With ωB97X-D3(BJ), we obtain for gaseous BH3(AsH3)⁺ (doublet, cation of: (arsine)trihydridoboron) a largest H-B-H angle of 119 degrees.